We ran DFT-HSE06 on magnesium at the lead position in rock-salt PbSe in Fm-3m, No. 225 (remark: this method missed its lab check) and found that its sole stable charge state is 0.00 e.